compound  system  method  remark  ΔV (electrostatic potential averaged over atomic sites, layer 2 − layer 1, counted from the bottom) [mV]  ΔV (electrostatic potential averaged over atomic sites, layer 3 − layer 2, counted from the bottom) [mV]  ΔV (electrostatic potential averaged over atomic sites, layer 4 − layer 3, counted from the bottom) [mV]
a 4-layer stack of BN in Ab Bc Ab Ba stacking  sites lettered from the bottom, anions in capitals  DFT-LDA  not checked against measurements  157.3  -139.4  -19.6